Calculated properties

Calculations on LaNiPdAs2 (lanthanum nickel palladium arsenide) in P4/nmm with r2SCAN yield a Drude plasma frequency of 3.66 eV, a vF,rms of 5.19 ×10⁵ m/s, a ρ0λ product of 20.1 ×10⁻¹⁶ Ω m², an ωp,min of 2.79 eV, a maximum plasma frequency of 4.03 eV and a ρ0λ along the best axis of 16.1 ×10⁻¹⁶ Ω m². With r2SCAN, we obtain for intermetallic CaAgSn in P-6m2 a Drude plasma frequency of 3.02 eV, a vF,rms of 6.12 ×10⁵ m/s, a ρ0λ product of 36.0 ×10⁻¹⁶ Ω m², an ωp,min of 1.75 eV, a maximum plasma frequency of 3.48 eV and a ρ0λ along the best axis of 27.6 ×10⁻¹⁶ Ω m². Calculations on intermetallic Mg5Ni6In in Cmmm with r2SCAN yield a Drude plasma frequency of 5.42 eV, a vF,rms of 6.97 ×10⁵ m/s, a ρ0λ product of 12.8 ×10⁻¹⁶ Ω m², an ωp,min of 5.33 eV, a maximum plasma frequency of 5.53 eV and a ρ0λ along the best axis of 12.1 ×10⁻¹⁶ Ω m². Calculations on Bi2In3O8 (bismuth indium oxide) in C2/m with r2SCAN yield a Drude plasma frequency of 1.50 eV, a vF,rms of 1.96 ×10⁵ m/s, a ρ0λ product of 45.2 ×10⁻¹⁶ Ω m², an ωp,min of 1.27 eV, a maximum plasma frequency of 1.79 eV and a ρ0λ along the best axis of 33.3 ×10⁻¹⁶ Ω m². With r2SCAN, we obtain for intermetallic LaYRu2Sn2 in Cm a Drude plasma frequency of 1.73 eV, a vF,rms of 2.93 ×10⁵ m/s, a ρ0λ product of 54.4 ×10⁻¹⁶ Ω m², an ωp,min of 1.40 eV, a maximum plasma frequency of 2.11 eV and a ρ0λ along the best axis of 41.8 ×10⁻¹⁶ Ω m². With r2SCAN, we obtain for intermetallic Au8Zn in Immm a Drude plasma frequency of 7.51 eV, a vF,rms of 11.3 ×10⁵ m/s, a ρ0λ product of 10.3 ×10⁻¹⁶ Ω m², an ωp,min of 7.38 eV, a maximum plasma frequency of 7.65 eV and a ρ0λ along the best axis of 9.98 ×10⁻¹⁶ Ω m². Calculations on intermetallic Y2Ga5 in C2/m with r2SCAN yield a Drude plasma frequency of 3.36 eV, a vF,rms of 6.01 ×10⁵ m/s, a ρ0λ product of 27.3 ×10⁻¹⁶ Ω m², an ωp,min of 3.01 eV, a maximum plasma frequency of 3.58 eV and a ρ0λ along the best axis of 25.0 ×10⁻¹⁶ Ω m². Calculations on intermetallic TiPdCu4 in F-43m with r2SCAN yield a Drude plasma frequency of 2.52 eV, a vF,rms of 3.35 ×10⁵ m/s and a ρ0λ product of 28.3 ×10⁻¹⁶ Ω m².